DFT-r2SCAN run on D019 Ir3W finished: plasma energy ħω_p along a = 4.8 eV, plasma energy along the c axis = 5.5 eV
DFT-r2SCAN run on MoSi2-type CuHf2 finished: plasma energy ħω_p along a = 3.8 eV, plasma energy along the c axis = 3.0 eV
DFT-r2SCAN run on NiThSi [I41md] finished: plasma energy ħω_p along a = 3.2 eV, plasma energy along the c axis = 2.7 eV
DFT-r2SCAN run on Ga2ZnRuSc4 [R-3m] finished: ħω_p = 2.9 eV, r.m.s. band velocity at the Fermi level = 0.37 ×10⁶ m/s, logarithmic moment ωln of the Eliashberg function = 16 meV, Allen–Dynes root-mean-square phonon frequency ω2 = 20 meV, λ⟨ω²⟩ = 99 meV², λ-weighted median phonon energy = 15 meV
DFT-r2SCAN run on CuHfGe [I4/mmm] finished: ħω_p = 4.4 eV, r.m.s. band velocity at the Fermi level = 0.70 ×10⁶ m/s, density of states at the Fermi level for both spins = 0.24 per eV per atom, Eliashberg coupling constant λ = 0.18, transport EPC parameter = 0.20, median phonon energy weighted by α_tr²F(ω)/ω = 15 meV
DFT-r2SCAN run on GaCu2LaSi [P4/nmm] finished: plasma energy ħω_p along a = 5.4 eV, plasma energy along the c axis = 4.7 eV
DFT-r2SCAN run on SnGaCa [P63/mmc] finished: ħω_p = 1.7 eV, r.m.s. band velocity at the Fermi level = 0.55 ×10⁶ m/s, logarithmic moment ωln of the Eliashberg function = 12 meV, Allen–Dynes root-mean-square phonon frequency ω2 = 15 meV, λ⟨ω²⟩ = 23 meV², λ-weighted median phonon energy = 10 meV
DFT-r2SCAN run on YPd2Sn [Fm-3m] finished: ħω_p = 4.6 eV, r.m.s. band velocity at the Fermi level = 0.58 ×10⁶ m/s, logarithmic moment ωln of the Eliashberg function = 3.7 meV, Allen–Dynes root-mean-square phonon frequency ω2 = 5.6 meV, λ⟨ω²⟩ = 61 meV², λ-weighted median phonon energy = 3.2 meV
DFT-r2SCAN run on GaNiTm [Pnma] finished: plasma energy ħω_p along a = 3.8 eV, plasma frequency along the b axis = 4.3 eV, plasma energy along the c axis = 2.9 eV
PBEsol+SOC run on Bi-IV finished: plasma energy ħω_p along a = 3.7 eV, plasma frequency along the b axis = 4.1 eV, plasma energy along the c axis = 4.3 eV
DFT-r2SCAN run on Y5Ge4 [Cmce] finished: ħω_p = 2.2 eV, r.m.s. band velocity at the Fermi level = 0.34 ×10⁶ m/s, logarithmic moment ωln of the Eliashberg function = 12 meV, Allen–Dynes root-mean-square phonon frequency ω2 = 14 meV, λ⟨ω²⟩ = 110 meV², λ-weighted median phonon energy = 14 meV
DFT-r2SCAN run on Co2TbSi2 [I4/mmm] finished: plasma energy ħω_p along a = 3.5 eV, plasma energy along the c axis = 5.1 eV
PBEsol+SOC run on MoSi2-type Ni2Ta finished: plasma energy ħω_p along a = 4.3 eV, plasma energy along the c axis = 3.8 eV
DFT-r2SCAN run on IrMg3 [P63cm] finished: plasma energy ħω_p along a = 4.5 eV, plasma energy along the c axis = 4.4 eV
PBEsol+SOC run on Sn3Pt2IrY3 [P-62m] finished: ħω_p = 3.3 eV, r.m.s. band velocity at the Fermi level = 0.43 ×10⁶ m/s, logarithmic moment ωln of the Eliashberg function = 12 meV, Allen–Dynes root-mean-square phonon frequency ω2 = 15 meV, λ⟨ω²⟩ = 59 meV², λ-weighted median phonon energy = 14 meV
PBEsol+SOC run on Ir2B3 [P63/mmc] finished: plasma energy ħω_p along a = 4.9 eV, plasma energy along the c axis = 1.4 eV